{"formula": "HfF4(100) with one added HfF4 unit", "case": "reaction Hf* + 4 F* + SiH4(g) → HfHF3(g) + SiH3F(g) at the added Hf atom (originally bonded to 6 F), 1.52 nm² cell", "xc": "rev-vdW-DF2//r2SCAN+rVV10", "remark": "r2SCAN+rVV10 missed its lab check on which materials etch", "overall energy of reaction per atom etched [eV]": 2.37}
{"formula": "gas-phase dissociative electron attachment e⁻ + AgCp → Ag + Cp⁻", "xc": "ωB97M-V//ωB97X-D3(BJ)", "remark": "not checked against measurements", "thermodynamic threshold (T = 0 K) [eV]": -0.22}
{"formula": "S atom loss from gaseous MoSF4 to form MoF4", "xc": "B2GP-PLYP-D3(BJ)//ωB97X-D3(BJ)", "remark": "not checked against measurements", "BDE at 0 K [eV]": 4.11}
{"formula": "isolated neutral Cr–Sr diatomic system", "case": "lowest potential curve found, separated-atom asymptote set to zero", "xc": "scalar-relativistic Hartree-Fock", "remark": "not checked against measurements", "potential energy of interaction with the atoms 0.25 Å apart [eV]": 9499.0, "potential energy of interaction with the atoms 0.3 Å apart [eV]": 6286.0, "potential energy of interaction with the atoms 0.35 Å apart [eV]": 4253.0, "potential energy of interaction with the atoms 0.4 Å apart [eV]": 2917.0, "potential energy of interaction with the atoms 0.45 Å apart [eV]": 2081.0, "potential energy of interaction with the atoms 0.5 Å apart [eV]": 1536.0}
{"formula": "first transition state in the aqueous oxidation of the Si-Si bond of SiH2(OH)-Si(SiH3)(GeH3)2 (a cluster model of SiGe) by HO2⁻", "case": "3 further explicit waters, etchant at 1 mol/L, multistep oxidation; at this point: Si-O forms", "xc": "ωB97M-V/SMD//B3LYP-D4", "Wiberg bond index of the Si–Si bond to the leaving group": 0.91, "IAO charge on the central Si atom [e]": 0.92, "IAO-derived partial atomic charge on the Si being displaced [e]": -0.13, "Si-O WBO (bond being formed)": 0.17}
{"formula": "isolated neutral Y–Ir diatomic system", "case": "head-on impact, CM-frame energies, lowest electronic state obtained", "xc": "scalar-relativistic CCSD(T)", "remark": "not checked against measurements; lacks spin-orbit coupling, which matters here", "r_min(E = 1 eV) [Å]": 1.698, "r_min(E = 3 eV) [Å]": 1.655, "r_min(E = 10 eV) [Å]": 1.549, "r_min(E = 30 eV) [Å]": 1.390, "r_min(E = 100 eV) [Å]": 1.166}
{"formula": "exchange reaction AlH(CH3)2(g) + SiH2Cl2(g) → AlH(CH3)Cl(g) + SiH2ClCH3(g)", "xc": "transition-state theory with Eckart tunneling on r2SCAN-D4//ωB97X-D3(BJ)", "remark": "not checked against measurements", "log10(k∞/cm³ molecule⁻¹ s⁻¹) at 100 °C": -23.9, "log10(k∞/cm³ molecule⁻¹ s⁻¹) at 200 °C": -22.1, "log10(k∞/cm³ molecule⁻¹ s⁻¹) at 300 °C": -20.8, "log10(k∞/cm³ molecule⁻¹ s⁻¹) at 400 °C": -19.9}
{"formula": "aqueous ligand exchange [Ru(H2O)6]³⁺ + C7H4O3²⁻ → [Ru(C7H4O3)(H2O)4]⁺ + 2 H2O", "case": "ligand, in any protonation state: salicylate", "xc": "PBE0-D3(BJ)/SMD//B3LYP-D4 with 12 explicit outer waters", "remark": "the same calculation in ωB97M-V/SMD missed its lab check; the method's mean absolute error on like measurements is 2.2 log units", "log10 of the stability constant at 25 °C": 18.8}
{"formula": "ZrO2:Mg (Pca2₁, 3.12% cation-site substitution, 1.56% of O sites vacant for charge balance)", "case": "uniform switching with polar-spacer interchange, (001) film, ε_biax = +2%, one quasirandom Zr31MgO63 cell", "xc": "r2SCAN+rVV10", "remark": "not checked against measurements; the path passes a structure below both polar states", "polarisation switching barrier [meV per formula unit]": 18.0}
{"formula": "CF2 adsorbed on hydroxylated hexagonal La2O3(0001), with 10.0 OH per nm²", "case": "coverage 0.83 per nm², reacted: split into CO (with O from the surface, unbound) and 2 × F (on La), 2 C-F bonds opened", "xc": "RPBE-D3//r2SCAN+rVV10", "remark": "not checked against measurements; one of several forms of this termination; the surface is metastable, as it has a lower form; other products may be lower", "reactive adsorption energy relative to the gas-phase molecule (negative = exothermic) [eV]": -4.41}
{"formula": "the gas-phase dissociative ionization e⁻ + c-C4HF7 → c-C4F7⁺ + H + 2 e⁻", "case": "parent molecule: heptafluorocyclobutane", "xc": "PBE0-D3(BJ)//ωB97X-D3(BJ)", "thermodynamic threshold (T = 0 K) [eV]": 14.19}
{"formula": "the reaction Si(CH3)(OC(CH3)(CHC(CH3)(O)))* → SiOC(CH3)(CHC(CH3)(O))* + CH3* on Co(0001)", "xc": "RPBE//rev-vdW-DF2", "forward barrier Ea,fwd, referenced to the adsorbed reactant [eV]": 1.84}
{"formula": "the gas-phase reaction SiHMe3 → SiHMe2 + Me", "xc": "ωB97M(2)//PBE0-D3(BJ)", "bond-breaking enthalpy at 298 K [kJ mol⁻¹]": 388.8}
{"formula": "rock salt AlN with Ca on 25% of the cation sites and Ti on 25% of the cation sites", "case": "stress-free, one quasi-random Al24Ca12Ti12N48 cell", "xc": "r2SCAN+rVV10", "remark": "this method missed its lab check", "E − Ewz [meV per formula unit]": 157.3}
{"formula": "CH3C(CH3)O(ads) → CH3C(CH2)O(ads) + H(ads) on the Cu(111) surface", "xc": "r2SCAN+rVV10//rev-vdW-DF2", "remark": "not checked against measurements", "energy change of the surface reaction, each species adsorbed on its own [eV]": -0.04}
{"formula": "gas-phase reaction Ti(MeCp)(NH2)3 → Ti(MeCp)(NH2)2 + NH2", "xc": "r2SCAN-D4//PBE0-D3(BJ)", "remark": "not checked against measurements", "bond-breaking enthalpy at 298 K [kJ mol⁻¹]": 320.2}
{"formula": "wurtzite GaN with Zn on 12.5% of the cation sites and Sn on 12.5% of the cation sites", "case": "stress-free, one quasi-random Ga36Zn6Sn6N48 cell", "xc": "HSE", "remark": "this method missed its lab check", "calculated bandgap (counting any defect levels) [eV]": 1.79}
{"formula": "NH2/NH-terminated amorphous Si3N4 (4.3 NH2/nm², 4.3 NH/nm²)", "case": "tricarbonyl(1,3-cyclohexadiene)ruthenium adsorbed on a full inhibitor layer of butanal (bound by butanal → C4H8O*; 0.9 per nm²), in-plane cell area 1.16 nm², pressure of the gas 10 Pa", "xc": "transition-state theory on r2SCAN+rVV10", "remark": "not checked against measurements; one patch of a glass that a learned potential made; the slab has a lower form; with estimated vibrations", "log10 of the equilibrium fractional coverage by the intact molecule at 250 °C, ignoring reactions": -7.1}
{"formula": "amorphous InGaZnO4", "case": "Zn atom (bonded to 4 O; 3.79 Å from the defect) at an O vacancy holding one H (charge -1; as H on metal; the missing O was bonded to 1 In, 1 Ga and 1 Zn; nearest metals Ga at 1.4 Å, In at 1.7 Å, Zn at 2.2 Å, Zn at 3.3 Å and In at 3.5 Å)", "xc": "HSE06 on r2SCAN geometries", "remark": "such values missed their lab check; a learned potential made the glass; metals trap two of the electrons, and in HSE06 such forms are almost never as stable as charge +1", "C_Q(⁶⁷Zn) [MHz]": 17.6}
{"formula": "gaseous PbBr2⁺", "case": "doublet, cation of: lead dibromide", "xc": "ωB97X-D3(BJ)", "harm. freq. (mode 1/3, ascending) [cm^-1]": 142, "harm. freq. (mode 2/3, ascending) [cm^-1]": 159, "harm. freq. (mode 3/3, ascending) [cm^-1]": 238}
{"formula": "wurtzite AlN alloyed with Gd at 16.7% of the cation sites", "case": "(0001) monodomain film, in-plane biaxial strain -3%, a single quasi-random Al40Gd8N48 configuration", "xc": "GGA-PBEsol", "remark": "not checked against measurements", "C11 [GPa]": 322, "C12 [GPa]": 162, "C13 [GPa]": 122, "C33 [GPa]": 333, "C44 [GPa]": 69}
{"formula": "gas-phase dissociation BH(OiPr) → B(OiPr) + H", "xc": "CCSD(T)//ωB97X-D3(BJ)", "remark": "not checked against measurements", "BDE at 0 K [eV]": 2.29}
{"formula": "Zn(C2H5)F on Ir(111)", "xc": "rev-vdW-DF2", "remark": "some starts fell apart, so it may be short-lived", "shortest interfacial Zn–Ir bond, adsorbate Zn to surface Ir [Å]": 2.68, "shortest interfacial F–Ir bond, adsorbate F to surface Ir [Å]": 2.10, "r(Zn–C) within the adsorbate [Å]": 1.98, "r(C–H) within the adsorbate [Å]": 1.10, "C–C bond distance in the adsorbate [Å]": 1.52, "r(Zn–F) within the adsorbate [Å]": 2.03}
{"formula": "cubic BN", "case": "W_B center, uncharged, spin magnetic moment 1 μB", "xc": "PBEsol (partly with r2SCAN force constants) + T-matrix and Boltzmann transport", "remark": "the same calculation in r2SCAN missed its lab check; leaves out scattering by the defect's spin or reorientation; from a small supercell, whose images affect the defect strongly; the force constants are rough; sensitive to a small gap between the defect's levels", "critical defect concentration for a 10% drop in κL at room temperature [cm⁻³]": 2.5e+18, "critical defect concentration for a 50% drop in κL at room temperature [cm⁻³]": 3.6e+19}
{"formula": "a free-standing (001) film of 6 cation layers cut from polar orthorhombic (Pca21) Hf0.5Zr0.5O2", "case": "polar axis c, Hf and Zr in alternate planes, with 2 × (O added as a peroxide) on each face per 26 Å² cell, faces named by its polarization as cut", "xc": "r2SCAN+rVV10", "remark": "not checked against measurements; the film left that phase as it relaxed, and what it became depends on the search; rough", "triplet energy relative to the singlet [eV]": 3.0}
{"formula": "AlN", "sg": "P63mc", "case": "ordered alloy with Sb on 1 of 8 N sites, wurtzite structure, neutral Al8N7Sb cell of symmetry P3m1, in tension along [0001], other stresses relaxed", "xc": "r²SCAN", "elastic strain energy per atom under a tensile strain of 1% [meV/atom]": 1.2, "elastic strain energy per atom under a tensile strain of 2.5% [meV/atom]": 7.4, "elastic strain energy per atom under a tensile strain of 5% [meV/atom]": 28.6, "elastic strain energy per atom under a tensile strain of 7.5% [meV/atom]": 61.2, "elastic strain energy per atom under a tensile strain of 8.8% [meV/atom]": 80.6, "elastic strain energy per atom under a tensile strain of 9.4% [meV/atom]": 90.8}
{"formula": "solid Co(C8H8)(C5H5) (C8H8 has SMILES C1=CC=CC=CC=C1)", "case": "crystalline molecular solid, P21/c symmetry, primitive-cell Z = 4", "xc": "r2SCAN+rVV10//rev-vdW-DF2", "remark": "the same calculation in rev-vdW-DF2 missed its lab check on differences between like compounds", "static-lattice sublimation energy [kJ mol⁻¹]": 102.6, "estimated sublimation enthalpy ΔH_sub at 298 K (static ΔE_sub − 2RT) [kJ mol⁻¹]": 97.6}
{"formula": "pristine Mo(110)", "case": "Mo(C6H6)2 adsorbed on a full inhibitor layer of acetylacetone (enol) (bound by Hacac → C5H7O2* + ½ H2; 3.3 per nm²), less one molecule per cell,, A = 1.54 nm² per cell", "xc": "transition-state theory on optB88-vdW//r2SCAN+rVV10", "remark": "not checked against measurements; a structure isn't fully relaxed; with estimated vibrations", "kB T² d ln k_des/dT for molecular desorption at 250 °C [eV]": 0.81, "base-10 logarithm of the rate constant for desorption of the intact molecule in s⁻¹ at 150 °C": 6.7, "base-10 logarithm of the rate constant for desorption of the intact molecule in s⁻¹ at 250 °C": 8.6, "base-10 logarithm of the rate constant for desorption of the intact molecule in s⁻¹ at 350 °C": 9.9}
{"formula": "gaseous AgCl(PMe3)", "xc": "PBE0-D3(BJ)", "molecular dipole moment [D]": 10.09, "energy of the highest-lying occupied molecular orbital [eV]": -6.78, "calculated HOMO-LUMO energy gap [eV]": 6.11, "E_ZPE [kJ mol⁻¹]": 303.4, "S°(298 K) [J/(mol K)]": 412, "harmonic wavenumber of the most intense infrared absorption [cm^-1]": 978}
{"formula": "amorphous Al2O3 surface at a coverage of 7.2 OH per nm²", "case": "C atom (in C3H9Si; bonded to 3 H and Si; one of 3 alike) of reacted SiMe3Cl (split into C3H9Si (on O) and Cl (with no bond to the surface)), surface coverage 0.90 nm⁻²", "xc": "r2SCAN+rVV10", "remark": "one small patch, and a learned potential made the glass; the surface is metastable, as it has a lower form; other products may be lower", "C–H bond length [Å]": 1.09, "C–Si bond length [Å]": 1.87, "height z (z = 0 at the top heavy atom of the adsorbate-free surface) [Å]": 1.9}
{"formula": "CH3NH on Ru(10-11)", "xc": "optB88-vdW//rev-vdW-DF2", "remark": "the same calculation in rev-vdW-DF2 missed its lab check", "ΔEf (vs. CH4(g), NH3(g), H2(g)) [eV]": -0.20}
{"formula": "AsH3 on bare tetragonal rutile SnO2(110)", "case": "0.78 intact molecules per nm²", "xc": "rev-vdW-DF2//r2SCAN+rVV10", "remark": "not checked against measurements; depends on the slab's thickness; at best metastable, as a reacted form is lower in r2SCAN+rVV10", "adsorption energy (negative if bound) [eV]": -0.92}